First-principles data

r²SCAN+rVV10 gives SnGe2Se3 [P3m1] a formation energy of -0.26 eV per atom.

PBEsol gives TcRu5B12 [P-62m] a formation energy of -0.35 eV per atom.